1. amorphous Al2O3 surface at a coverage of 7.2 OH per nm², Al atom (bonded to O and 2 C, and to O of the surface) of intact adsorbed AlMe2(OiPr), adsorption density 0.90 nm⁻²: r²SCAN+rVV10 (remark: one small patch, and a learned potential made the glass; the surface is metastable, as it has a lower form; a bond of the surface opens) bond length d(Al-O) 1.89 Å, shortest Al–C bond length 1.96 Å, largest bond length d(Al–C) 1.98 Å, Al–O bond length to the surface 1.90 Å, height z (z = 0 at the top heavy atom of the adsorbate-free surface) 0.9 Å